Simulation summary

[DFT-HSE06] NaPoSe2 (No. 141), (110) surface plane, 8.4 Å thick film: electron affinity χ = 3.98 eV
[r²SCAN+rVV10] TiZrThO6 (No. 8), (010) surface plane, 7.8 Å thick film: electron affinity χ = 2.66 eV
[vdW-DF2] Cd4S3Se (Pmn21), (110) surface, 10.9 Å film: electron affinity χ = 4.87 eV
[WC] BaTeS3 (No. 62), (001) surface plane, 5.5 Å thick film: electron affinity χ = 2.64 eV
[sX-LDA] AsP5 (No. 8), two-dimensional structure, layer count 2 (remark: doubtful): electron affinity χ = 4.34 eV
[vdW-DF-cx] PbBi2S4 (R-3m), sheet, 1 layer: electron affinity χ = 5.33 eV
[WC] Pb3S2Br2, (001) film, about 8 Å thick (on the ordered crystal's own axes): electron affinity χ = 3.61 eV
[DFT-PBEsol] Sc2CS (P63/mmc), (11-20) surface, 5.1 Å film: electron affinity χ = 3.51 eV
[HISS] Cu2BaSb2Se6 (No. 2), (010) surface plane, 13.6 Å thick film: electron affinity χ = 4.59 eV
[DFT-HSE06] BiCuSF2 (No. 63), (100) surface plane, 7.7 Å thick film: electron affinity χ = 3.03 eV
[r²SCAN+D3(BJ)-ATM] Al3RhS6 (No. 148), (11-20) surface plane, 9.0 Å thick film: electron affinity χ = 5.83 eV
[MVS] Y2S2Se (No. 71), (100) surface plane, 12.0 Å thick film: electron affinity χ = 3.05 eV
[DFT (LDA)] NiAs-type magnesium telluride, (11-20) surface plane, 8.4 Å thick film: electron affinity χ = 4.27 eV
[DFT-PBEsol] GaRb4I5 (No. 79), (100) surface plane, 11.2 Å thick film: electron affinity χ = 1.71 eV
[DFT-PBEsol] HgBeS2 (No. 31), (010) surface plane, 22.9 Å thick film: electron affinity χ = 4.36 eV
[DFT (LDA)] AgMgRbTe2 (No. 119), (100) surface plane, 13.4 Å thick film: electron affinity χ = 3.27 eV